Calculated properties

[r2SCAN+rVV10 on rev-vdW-DF2 geometries] clean wz-ZnO(10-10) surface, ordered monolayer of the thiol C12H23F3S (R-SH → RS* + H*, R = 12,12,12-trifluorododecyl, H* on a surface anion), 2.39 molecules per nm², 2 per cell (remark: not checked against measurements): average reaction energy per adsorbate (uncoated surface and gas as reference, negative = favourable) = -2.95 eV
[r2SCAN+rVV10] GeO2 glass, one H2O molecule, at one cell's bottleneck, in a ring of 9 Ge and 9 O atoms, centred 2.26 Å from the nearest atom of the undisturbed glass, closest contact H to O 1.86 Å (remark: a learned potential made the glass; a lower path may be missing): length of the jump through the saddle point = 2.7 Å, largest shift in position of a glass atom from before to after the hop = 0.7 Å, single-jump E_a from the less stable side (coarser settings) = 0.03 eV, barrier height of that single hop above the lower of its two minima, at coarser numerical settings = 0.46 eV
[RPBE//r2SCAN+rVV10] F-covered GaN(0001) having three F atoms for each four uppermost Ga, reaction GaBr2* + F* + HBr(g) → GaBr3* + HF(g) at a top Ga atom (originally bonded to 3 N and 3 F), 1.40 nm² cell (remark: not checked against measurements; a state may be metastable; the polar slab has an unscreened field): reaction energy of ligand uptake = -0.27 eV
[r2SCAN+rVV10] H-terminated Ge(111) (one H per top Ge atom) with 1.6 HCl per nm² adsorbed, 1.25 nm² cell (remark: a rebuilt layer, which a real surface needn't reach; this method missed its lab check on level shifts): ΔV_vac relative to the unmodified surface, referenced to the bulk-like potential in the slab interior = 0.73 eV
[rev-vdW-DF2//r2SCAN+rVV10] five-coordinate site of ScF3(100), ligand transfer F* + AlCl(CH3)2 → CH3* + AlFCl(CH3), which hands CH3 to a top Sc atom (originally bonded to 5 F; already with 2 CH3 in place of as many F), 1.62 nm² cell (remark: not checked against measurements; other bonds change too; the product has a lower form): reaction energy from the separated reactants to the separated products = 1.45 eV, desorption energy of the volatile product = 1.11 eV
[r2SCAN+rVV10] a shorted capacitor of wurtzite Al0.86Sc0.14N (0001) between Rh(111) electrodes, 8 cation planes thick, ordered alloy with zigzag chains of the rarer cation, fcc Rh strained to fit the film, abrupt single-domain model, at the interface that the polarization points toward (remark: not checked against measurements): number of contacts from film Sc to electrode Rh, normalized by interface area = 8.2 per nm², minimum d(Sc–Rh) across the interface (film Sc, electrode Rh) = 2.54 Å, average Sc(film)–Rh(electrode) contact distance = 3.22 Å
[r2SCAN+rVV10] a shorted capacitor of wurtzite Al0.86Sc0.14N (0001) between WSi2(110) electrodes, 8 cation planes thick, ordered alloy with zigzag chains of the rarer cation, tetragonal WSi2 strained to fit the film, abrupt single-domain model, planes counted from the interface that the polarization points away from (remark: not checked against measurements; the electrode is strained by up to 7.7%; an electrode reconstructed): N(E_F) in cation plane 7 = 0.0070 per eV per cation, N(E_F) in cation plane 8 = 0.024 per eV per cation
[HSE06 hybrid DFT] threefold-coordinated N with a dangling bond (bonded to three Ga) near the Al2SiO5/GaN(0001) interface, 1.0 Å into the GaN from interface 2, the N face, (000-1), of GaN against Al2SiO5, total charge +1, reaction: N-H + H on an anion → bare N + H2 (remark: one path at one site in one model; not checked against measurements): initial-state energy relative to an isolated neutral dangling bond, gas-phase H2 and a hole at the valence-band maximum of GaN = -4.84 eV
[r2SCAN meta-GGA] ZrB2 [P6/mmm], Au on B's site (remark: not checked against measurements; may not be converged with the cell's size): solution energy of Au relative to bulk Au and bulk B = 4.78 eV
[BEEF-vdW on rev-vdW-DF2 geometries] clean W(110) single-crystal surface, ordered monolayer of the phosphonic acid C11H23O3P (R-PO(OH)2 → RPO3H* + ½ H2, R = undec-10-enyl), 4.04 molecules per nm², 2 per cell (remark: this kind of calculation missed its lab check; such changes were mostly too negative): WF shift vs. uncoated substrate = -2.53 eV
[DD-r2SCAN] zinc-blende ZnS [F-43m], P on S's site, net spin 0 μB at charge +3 and 1 μB at charge +2 (remark: it has rearranged away from the named sites; one charge is never the lowest (negative U)): trap level E_t − E_v (3+/2+) = 0.19 eV, trap depth E_c − E_t (3+/2+) = 3.74 eV
[ωB97M-V/SMD//B3LYP-D4] aqueous cleavage of the Si-O bond of Si(NH2)3-OSiH3 (a cluster model of silicon oxynitride) by HO2⁻ (keeping its O-O bond), 3 further explicit waters, etchant at 1 mol/L, associative path (remark: this method missed its lab check): G_rel of the reactant complex (RC) at 25 °C, with the infinitely separated reactants set to zero = 16.8 kJ/mol, Gibbs free energy difference ΔG at 25 °C of transition state 1 (Si-O formation accompanied by H transfer) with respect to the sum of the isolated reactants = 53.4 kJ/mol, ΔG(INT1, adduct) at 25 °C relative to separated reactants = 14.9 kJ/mol, relative Gibbs energy of TS2 (hydrogen transfer, 25 °C, separated reactants as zero) = 22.8 kJ/mol, relative Gibbs energy of the adduct INT2 (25 °C, separated reactants as zero) = -12.4 kJ/mol, relative Gibbs energy of the third transition state (Si-O bond formation, 25 °C, separated reactants = 0) = 50.5 kJ/mol
[r2SCAN meta-GGA] monoclinic ZrO2 [P21/c], Ta on Zr's site next to a vacancy of O, in its lowest form at each charge (remark: not checked against measurements): trap level E_t − E_v (0/-) = 4.05 eV, pressure coefficient of the (0/-1) transition level relative to the valence band maximum = 6 meV/GPa, pressure coefficient of the depth of the (0/-1) charge transition level below the conduction band edge = -5 meV/GPa
[r2SCAN+rVV10] initially bare anatase TiO2(001), after replacing 3.1 O per nm² by S, reaction O(surface) + H2S(g) → S(surface) + H2O(g), 1.28 nm² cell (remark: not checked against measurements; the starting surface has a lower form): avg. reaction energy, initial coverage 1.6 nm⁻², final coverage as stated = -0.36 eV
[PBE0-D3(BJ)/SMD//B3LYP-D4] the aqueous cleavage of the Si-Si bond of SiH(SiH3)F-SiH3 (a cluster model of silicon) by water (helped by NH3), 3 further explicit waters, etchant at 1 mol/L, associative path (remark: this method missed its lab check; the change with temperature is unreliable): log10 of the Eyring rate constant per bond (s⁻¹) at 80 °C and 1 M etchant = 3.9
[r2SCAN with HSE06 band edges] ordered Ga0.75Al0.25P [P-43m], Ni dopant on an Al site, an ordered alloy, with the pure elements as reservoirs (remark: not checked against measurements): defect formation energy E^f for a mid-gap Fermi level = 1.96 eV, lowest-formation-energy charge state at midgap = -1 e
[r2SCAN meta-GGA] layered hexagonal (held flat) AlN with In on 16.7% of the cation sites and La on 16.7% of the cation sites, stress-free, one quasi-random Al32In8La8N48 cell (remark: not checked against measurements): a lattice parameter = 3.490 Å, cell parameter c = 4.810 Å
[r2SCAN meta-GGA] Cu_Ni at the CSL interface between NiAl(110) and bcc Ta(110), most stable site, one solute atom per 0.70 nm², matched at 2:3 surface cells, rotated by 0°, Ta strained by 0.1% and 0.1% (remark: an idealized interface, with no sites tried inside the Ta): smallest Cu-Al spacing around the Cu solute = 2.45 Å, smallest Cu-Ta spacing around the Cu solute = 2.70 Å, smallest Cu-Ni spacing around the Cu solute = 2.87 Å, net Bader charge of the Cu solute = -1.45 e, atomic volume of the Cu solute (Voronoi) = 13.0 Å^3
[G0W0@ωB97X-D3(BJ)//ωB97X-D3(BJ)] gaseous WCp, name: (cyclopentadienyl)tungsten (remark: not checked against measurements; a ground state's spin is unsure; a structure keeps a stray imaginary mode): electron binding energy of occupied level 13, numbered downward from the highest with degenerate levels taken together = 17.9 eV, electron binding energy of occupied level 14, numbered downward from the highest with degenerate levels taken together = 18.4 eV, electron binding energy of occupied level 15, numbered downward from the highest with degenerate levels taken together = 22.9 eV, electron binding energy of occupied level 16, numbered downward from the highest with degenerate levels taken together = 27.3 eV
[binary-encounter-Bethe (BEB) theory on Hartree-Fock orbitals with an ωB97M-V threshold] gaseous NbF5(NMe3), name: pentafluoro(trimethylamine)niobium (remark: not checked against measurements): electron-impact TICS at 100 eV = 16.9 Å², electron-impact TICS at 200 eV = 14.9 Å², electron-impact TICS at 500 eV = 9.58 Å², electron-impact TICS at 1000 eV = 6.03 Å²
[r2SCAN meta-GGA] amorphous In-Zn oxide (In:Zn = 2:1), In atom (with a share of the trapped electrons; neighbours O at 2.10, 2.12 and 2.21 Å; nearest metal In at 2.85 Å; 2.49 Å from the defect) at interstitial H (charge -1; as a hydroxyl; nearest metals Zn at 2.4 Å, In at 2.5 Å, Zn at 2.6 Å, In at 2.8 Å and In at 3.1 Å) (remark: a learned potential made the glass; metals trap two of the electrons, and in HSE06 such forms are almost never as stable as charge +1; includes a lasting rearrangement of the glass): increase in s-electron count within the atomic sphere relative to the same atom without the defect = 0.14
[binary-encounter-Bethe (BEB) theory on G0W0 levels//ωB97X-D3(BJ)] gaseous Ge(OEt), name: ethoxogermanium (remark: not checked against measurements): electron-impact TICS at 50 eV = 11.2 Å², electron-impact TICS at 70 eV = 11.6 Å², electron-impact TICS at 100 eV = 11.1 Å², electron-impact TICS at 200 eV = 8.65 Å², electron-impact TICS at 500 eV = 5.02 Å², electron-impact TICS at 1000 eV = 3.02 Å²
[transition-state theory with Eckart tunneling on r2SCAN-D4//ωB97X-D3(BJ)] protolytic ligand exchange Al(CH3CH(CH3)O)(CH3O)(CH3) + CH3OH → Al(CH3CH(CH3)O)(CH3O)2 + CH4 in the gas phase (remark: the same calculation in ωB97M-V missed its lab check on rates; overstated, as the saddle lies below the reactants): log10 k_HPL at 100 °C (k in cm³/molecule/s) = -11.0, log10 k_HPL at 200 °C (k in cm³/molecule/s) = -11.8, log10 k_HPL at 300 °C (k in cm³/molecule/s) = -12.3, log10 k_HPL at 400 °C (k in cm³/molecule/s) = -12.7
[LAK on r2SCAN geometries] amorphous In-Ga-Zn oxide (In:Ga:Zn = 1:3:6), Zn atom (neighbours O at 1.88, 1.88 and 1.90 Å; nearest metal Zn at 2.80 Å; 1.69 Å from the defect) at an O vacancy with one H 4.0 Å away (charge 0; as H on metal; the missing O was bonded to 1 Ga and 3 Zn; the metals nearest to the vacant site are Zn at 1.6 Å, Zn at 1.7 Å, Zn at 1.8 Å, Zn at 3.5 Å and Zn at 3.5 Å) (remark: a learned potential made the glass; this form is never the stable one in HSE06): N_s↑ − N_s↓ in the atom's PAW sphere = -0.005 electrons, α minus β p-electron population in the atom's PAW sphere = 0.005 electrons, d spin density integrated over the atom's PAW sphere = 0.016 electrons
[r2SCAN meta-GGA] bixbyite In2O3 [Ia-3], Mg dopant on an In site neighboring a N dopant on an O site, charge +2, C1 symmetry, local vibrational mode: the highest of 2, mainly a stretch of O-N (remark: its lab check passed, but had no case like this): isotopic shift in harmonic frequency on replacing the defect's ¹⁴N with ¹⁵N = -25.4 1/cm, harmonic wavenumber shift Δν for ¹⁸O-for-¹⁶O substitution at one oxygen atom 1.26 Å from the defect's nitrogen = -36.1 1/cm
[r2SCAN meta-GGA] a-InGaZnO (In:Ga:Zn = 1:1:4), Zn atom (bonded to 4 O; 3.61 Å from the defect) at an O vacancy holding one H (charge -1; as H on metal; the missing O was bonded to 2 Ga and 2 Zn; nearest metals Zn at 1.3 Å, Ga at 1.9 Å, Ga at 2.4 Å, Zn at 2.5 Å and Zn at 2.9 Å) (remark: not checked against measurements; a learned potential made the glass; metals trap two of the electrons, and in HSE06 such forms are almost never as stable as charge +1; without the cell's charged background, about 0.2 eV higher per unit of positive charge; with the core hole its sign may differ): ΔE_B(Zn 1s, initial state) with respect to the pristine-film Zn average = 0.11 eV, initial-state Zn 1s core-level binding energy shift relative to the same atom in the defect-free structure = -0.08 eV
[r2SCAN meta-GGA] 4H-SiC [P63mc], C on Si's site next to Mg on Si's site, 4H polytype, charge -2, C1 symmetry, local vibrational mode: the highest of 4, mostly of atoms other than the defect's C, in a phonon gap (remark: its lab check passed, but had no case like this): harm. freq. = 708 1/cm, harmonic frequency with ¹³C substituted for ¹²C at the defect C atom = 706 1/cm, harmonic frequency with one ¹²C atom 1.66 Å from the defect's C replaced by ¹³C = 697 1/cm
[r2SCAN meta-GGA] diamond cubic Si [Fd-3m], S on Si's site next to Te on Si's site, charge +2, C3v symmetry, atom: the defect's S, with 3 Si as neighbours: largest principal self-force constant with all other atoms frozen = 11.3 eV/Å², middle eigenvalue of the on-site force-constant matrix with all other atoms held fixed = 11.1 eV/Å², lowest eigenvalue of the single-atom Hessian (all other atoms frozen) = 3.01 eV/Å²
[ωB97M-V//ωB97X-D3(BJ)] gaseous CrO2(NMe2)2, name: bis(dimethylamido)dioxochromium (remark: spin-contaminated): E(cation//cation) − E(cation//neutral) = -0.31 eV
[r2SCAN meta-GGA] amorphous InGaZnO4 of low density (4.75 g/cm³), Ga atom (neighbours O at 1.84, 1.85, 1.89 and 2.02 Å; nearest metal Zn at 2.78 Å; 2.25 Å from the defect) at an O vacancy with one H 4.1 Å away (charge 0; as H on metal; the missing O was bonded to 1 In and 2 Ga; the metals nearest to the vacant site are In at 1.7 Å, Ga at 2.3 Å, Zn at 2.3 Å, Zn at 3.8 Å and Ga at 3.8 Å) (remark: not checked against measurements; a learned potential made the glass; this method's Ga and In couplings were 30 to 70% too small in two measured radicals; the isotropic part lacks core polarization; this form is never the stable one in HSE06): a_iso for ⁶⁹Ga = 38.2 MHz, ⁶⁹Ga hyperfine tensor eigenvalue closest to zero = 21.9 MHz, intermediate-magnitude ⁶⁹Ga A-tensor principal component = 23.9 MHz, principal ⁶⁹Ga hyperfine coupling constant of largest magnitude = 68.9 MHz
[PBE0-D3(BJ)//ωB97X-D3(BJ)] reactant complex of the gas-phase ligand exchange Ir(hfac)(CO)2 + AlCl3 → IrCl(CO)2 + Al(hfac)Cl2, singlet; hfac: hexafluoroacetylacetonate (remark: not checked against measurements): ΔH(298 K) relative to separated reactants = -52.1 kJ/mol
[r2SCAN meta-GGA] amorphous Ga-Zn mixed oxide with a molar Ga-to-Zn ratio of 5:1, O atom (bonded to 3 Ga; 3.37 Å from the defect) at an O vacancy (charge +2; the missing O was bonded to 3 Ga; nearest metals Ga at 1.8 Å, Ga at 2.0 Å, Ga at 2.4 Å, Ga at 3.2 Å and Ga at 3.2 Å) (remark: such values missed their lab check; a learned potential made the glass): oxygen-17 quadrupolar coupling C_Q = 6.27 MHz, electric field gradient asymmetry parameter = 0.27